Simulation summary

Crystal	Method	Δμ at which the surface clears [eV]	Average surface stress f [N/m]	Chemical-potential margin to the nearest phase boundary [eV]
Sn in Si(001) under +3% strain exposed to Br at Δμ_Br = 0 eV	LDA	-1.14	0.323	1.1